| compound | symmetry | functional | rigidity modulus [GPa] | E [GPa] |
|---|---|---|---|---|
| W2Re2O13 | C2 | r²SCAN+U+rVV10 | 20 | 49 |